Calculated properties

According to r2SCAN+rVV10, a surface Si atom (bonded to 3 N, and to O of the adsorbate; 0.3 Å below the adsorbate-free surface's top heavy atom) beside intact adsorbed H2O2 on adsorbate-free β-Si3N4(0001) (adsorption density 0.67 nm⁻²) (remark: the surface is metastable, as it has a lower form; at best metastable, as a reacted form is lower) has a smallest bonded Si–N distance of 1.62 Å, a largest bond length d(Si–N) of 1.77 Å and a substrate–adsorbate bond distance d(Si–O) of 1.81 Å.